Task: estimate the HSE06 result for the F_C–C_Si pair in 4H-SiC [P6₃mc] (most stable geometry for each charge state) (remark: a charge isn't stable at this strain; not checked against measurements).
Answer: CTL (+1/0) referenced to the valence band edge, -2% in-plane biaxial strain on (001) 1.645 eV

Task: estimate the HSE06 result for C_O in polar orthorhombic HfO₂ [Pca2₁] (most stable geometry for each charge state) (remark: the supercell may bias an open shell's anisotropy; it may have changed its form; not checked against measurements).
Answer: CTL (-1/-2) referenced to the valence band edge, -2% in-plane biaxial strain on (001) 3.130 eV